amorphous indium zinc oxide (5:1 In:Zn) with one O replaced by F, in place of an O atom that had three In nearest neighbors at 2.04, 2.11 and 2.15 Å / HSE06 (remark: a learned potential made the glass; not checked against measurements; one site in one model) / Fermi level, counted upwards from the conduction band minimum, at which the ion takes two electrons and parts into a neutral O vacancy and a distant ion (charge +1): 0.92 eV
substitutional Cl at the O site in a-InGaZnO with In:Ga:Zn = 1:3:6, site-averaged / DD-PBE0 (remark: a learned potential made the glass; not checked against measurements; some of the neutral vacancies are shallow in r2SCAN, and may ionise in a larger cell) / Fermi level, counted upwards from the conduction band minimum, at which the ion takes two electrons and parts into a neutral O vacancy and a distant ion (charge +1): -0.14 eV
amorphous indium gallium oxide (3:1 In:Ga) with one O replaced by F, where the host O had one 1.85 Å bond to Ga and three bonds to In of 2.17, 2.31 and 2.32 Å / HISS (remark: a learned potential made the glass; not checked against measurements; one site in one model) / Fermi level, counted upwards from the conduction band minimum, at which the ion takes two electrons and parts into a neutral O vacancy and a distant ion (charge +1): 0.63 eV
single Cl-for-O substitution in amorphous-phase Ga$_{2}$O$_{3}$, site-averaged / DD-PBE0 (remark: a learned potential made the glass; not checked against measurements) / Fermi level, counted upwards from the conduction band minimum, at which the ion takes two electrons and parts into a neutral O vacancy and a distant ion (charge +1): -0.92 eV
substitutional F at the O site in a-InGaZnO with In:Ga:Zn = 1:4:1, O site whose first coordination shell was Zn, Zn, Ga and In at 1.96, 1.98, 2.02 and 2.17 Å, respectively / DD-PBE0 (remark: a learned potential made the glass; not checked against measurements; one site in one model) / Fermi level, counted upwards from the conduction band minimum, at which the ion takes two electrons and parts into a neutral O vacancy and a distant ion (charge +1): -0.17 eV
F on O's site in amorphous In-Ga-Zn oxide (In:Ga:Zn = 1:1:4), at an O site originally bonded to Ga at 1.85 Å, Ga at 1.85 Å, Zn at 1.92 Å / r2SCAN (remark: a learned potential made the glass; not checked against measurements; one site in one model) / Fermi level, counted upwards from the conduction band minimum, at which the ion takes two electrons and parts into a neutral O vacancy and a distant ion (charge +1): 0.82 eV
substitutional F at the O site in a-InGaZnO with In:Ga:Zn = 2:1:3, in place of an O atom that was bonded to two Zn (1.98, 2.08 Å) and two In (2.17, 2.22 Å) / r2SCAN (remark: a learned potential made the glass; not checked against measurements; one site in one model) / Fermi level, counted upwards from the conduction band minimum, at which the ion takes two electrons and parts into a neutral O vacancy and a distant ion (charge +1): 1.22 eV
substitutional Cl at the O site in a-InGaZnO with In:Ga:Zn = 10:1:1, O site, first-shell In at 2.15, 2.15, 2.21 and 2.21 Å in the undefected cell / r2SCAN (remark: a learned potential made the glass; not checked against measurements; one site in one model) / Fermi level, counted upwards from the conduction band minimum, at which the ion takes two electrons and parts into a neutral O vacancy and a distant ion (charge +1): 0.01 eV
amorphous indium gallium oxide (1:5 In:Ga) with one O replaced by Cl, site-averaged / DD-PBE0 (remark: a learned potential made the glass; not checked against measurements; the sites that gave a value needn't be typical) / Fermi level, counted upwards from the conduction band minimum, at which the ion takes two electrons and parts into a neutral O vacancy and a distant ion (charge +1): -0.01 eV
substitutional Cl at the O site in a-InGaZnO with In:Ga:Zn = 4:2:3, in place of an O atom that had three In nearest neighbors at 2.07, 2.10 and 2.17 Å / HISS (remark: a learned potential made the glass; not checked against measurements; one site in one model) / Fermi level, counted upwards from the conduction band minimum, at which the ion takes two electrons and parts into a neutral O vacancy and a distant ion (charge +1): 0.41 eV
amorphous indium zinc oxide (1:1 In:Zn) with one O replaced by F, on a host O site, original nearest neighbours Zn (1.86 Å), Zn (1.88 Å) and In (2.07 Å) / HSE06 (remark: a learned potential made the glass; not checked against measurements; one site in one model) / Fermi level, counted upwards from the conduction band minimum, at which the ion takes two electrons and parts into a neutral O vacancy and a distant ion (charge +1): 0.48 eV
one F atom replacing one O atom in a-InGaZnO$_{4}$ at a reduced density of 5.24 g/cm³, O site with d(O–Zn) = 2.00 Å and d(O–In) = 2.04, 2.05 Å in the defect-free cell / DD-PBE0 (remark: a learned potential made the glass; not checked against measurements; one site in one model) / Fermi level, counted upwards from the conduction band minimum, at which the ion takes two electrons and parts into a neutral O vacancy and a distant ion (charge +1): -0.15 eV
amorphous gallium zinc oxide (5:1 Ga:Zn) with one O replaced by Cl, in place of an O atom that had three Ga nearest neighbors at 1.83, 1.84 and 1.92 Å / DD-PBE0 (remark: a learned potential made the glass; not checked against measurements; one site in one model) / Fermi level, counted upwards from the conduction band minimum, at which the ion takes two electrons and parts into a neutral O vacancy and a distant ion (charge +1): -1.17 eV
substitutional F at the O site in a-InGaZnO with In:Ga:Zn = 3:2:1, where the host O had one 2.00 Å bond to Ga and three bonds to In of 2.15, 2.17 and 2.23 Å / DD-PBE0 (remark: a learned potential made the glass; not checked against measurements; one site in one model) / Fermi level, counted upwards from the conduction band minimum, at which the ion takes two electrons and parts into a neutral O vacancy and a distant ion (charge +1): 0.57 eV
amorphous indium zinc oxide (1:2 In:Zn) with one O replaced by F, site-averaged / HSE06 (remark: a learned potential made the glass; not checked against measurements; some of the neutral vacancies are shallow in r2SCAN, and may ionise in a larger cell) / Fermi level, counted upwards from the conduction band minimum, at which the ion takes two electrons and parts into a neutral O vacancy and a distant ion (charge +1): 0.71 eV
F on O's site in amorphous In-Ga-Zn oxide (In:Ga:Zn = 3:1:1), at an O site originally bonded to In at 2.12 Å, In at 2.24 Å, In at 2.34 Å, In at 2.37 Å / r2SCAN (remark: a learned potential made the glass; not checked against measurements; one site in one model; includes a lasting rearrangement of the glass) / Fermi level, counted upwards from the conduction band minimum, at which the ion takes two electrons and parts into a neutral O vacancy and a distant ion (charge +1): 1.10 eV